With DFT (r2SCAN), we obtain for Tl₂GeSe₃ [No. 2] (ε_biax = +0.75% in the (001) plane) a mean atomic volume of 30.8 Å3/atom.

Calculations on Y₈C₂BiPb₃ [No. 38] with r2SCAN+SOC yield a mean atomic volume of 26.5 Å3/atom.

Calculations on Cu₂CdSnS₃Se [No. 8] (Cm-ordered, unlike-pair fraction 50%) with DFT (r2SCAN) yield a mean atomic volume of 22.2 Å3/atom.

Calculations on Si4CSn3 [Pmm2] with DFT (r2SCAN) yield a mean atomic volume of 22.0 Å3/atom.